Calculations on Cu2Ge2Nd in I4/mmm, No. 139 with PBEsol yield a volume of 17.0 Å³/atom. Calculations on NNi3Sn in Pm-3m, No. 221 ((111) in-plane biaxial strain of +1.5%) with r2SCAN yield a volume of 11.7 Å³/atom. With PBEsol, we obtain for CMgSc3 in Pm-3m, No. 221 a volume of 19.1 Å³/atom. With PBEsol, we obtain for GeO8PbSi2 in Immm, No. 71 a volume of 9.7 Å³/atom.